{"compound": "InBNP", "space_group": "R3m, No. 160", "system": "5 GPa", "method": "HSE06 hybrid DFT", "computed Eg^dir [eV]": 1.025}